{"compound": "CdPd₃O₄", "space_group": "Pm3̄n", "method": "r²SCAN", "O-p fraction of N(EF) [%]": 18}